First-principles data

[PBEsol] Sr₄TaVN₂O₆ in Amm2: median optical transition energy = 5.144 eV
[r2SCAN] Sb₂Te₃ in I4₁md, lattice parameters set to In₂Te₃ values: median optical transition energy = 1.754 eV
[rev-vdW-DF2] SiSSe in P21/c, +2% uniaxial strain along [001]: median optical transition energy = 5.911 eV, strain-induced change in total energy = 1.460 meV per atom, stress along the uniaxial loading direction (positive for tension) = 1.014 GPa
[optB88-vdW] anatase TiO₂: median optical transition energy = 4.964 eV